compound	space group	case	method	remark	surface energy [J/m2]
AgZnGaTe₃(010)	No. 8	8.7 Å thick film	DFT (PBEsol)	-	0.28
ThCd₂(112̄0)	No. 191	5.0 Å thick film	r2SCAN meta-GGA	-	0.98
Sc₄FeZn₃(110)	No. 123	6.8 Å thick film	HSE06 hybrid DFT	doubtful: it includes the strain energy of another functional's geometry	1.26
Rb2CuAuCl2Br4	I4/mmm	(100) surface, 3.7 Å film	r²SCAN+SOC	doubtful: it includes the strain energy of another functional's geometry	0.18
Ag2AuGaF6	C2/m	(010) surface, 4.3 Å film	HSE06 hybrid DFT	-	0.25
NbAu	Cmme	(100) surface, 3.6 Å film	r²SCAN+D3(BJ)	-	2.18
Sc5GeTe5	C2/m	(100) surface, 18.1 Å film	DFT-LDA	doubtful: it includes the strain energy of another functional's geometry	1.13
GdO₂(010)	No. 12	5.8 Å thick film	SevenNet-l3i5 (machine-learned potential)	-	1.10
barium silicofluoride(110)	No. 225	12.1 Å thick film	HSE06 hybrid DFT	-	0.49
CaRh₂B₂(010)	No. 70	9.2 Å thick film	r2SCAN meta-GGA	-	1.83
K₅AuP₂(112̄0)	No. 166	5.6 Å thick film	PET-OMat-S (machine-learned potential)	-	0.21
BaCuSi	P213	(001) surface, 13.1 Å film	HSE06 hybrid DFT	doubtful: it includes the strain energy of another functional's geometry	0.73
sodium cyanamide(010)	No. 12	14.8 Å thick film	r²SCAN+rVV10	doubtful: it includes the strain energy of another functional's geometry	0.44
Sc4SiPS2	I-4m2	(100) surface, 7.9 Å film	HSE06 hybrid DFT	doubtful: it includes the strain energy of another functional's geometry	0.77
RaZnPF(101)	No. 129	7.6 Å thick film	DFT (PBEsol)	-	0.56
Rb₂CuAuCl₆(100)	No. 139	14.0 Å thick film	HSE06 hybrid DFT	-	0.09